Computed values

Compound & Case & Method & Remark & Stable charge state at the VBM of GaN [e] & Stable charge state for the Fermi level at the GaN conduction band minimum [e] \\
\hline
Ga_Si defect near the interface of Si$_{3}$N$_{4}$ with the polar faces of GaN & 5.0 Å into the amorphous Si3N4 from interface 2, the N face, (000-1), of GaN against Si3N4, at a site bonded to 4 N & TASK & one site in one model; shallow levels aren't counted & 1 & -1 \\